DFT results

* Ta₂VN₃ [Ima2]: HSE12s DOS near EF (about ±0.4 eV) 0.152 states/eV per atom
* Cr₂MoFe [R3̄m]: DFT (PBEsol) DOS near EF (about ±0.4 eV) 1.208 states/eV per atom, shear modulus (VRH average) 113.7 GPa, Young's modulus E in the Hill approximation 296.5 GPa, C11 412.0 GPa, C12 178.7 GPa, C13 166.1 GPa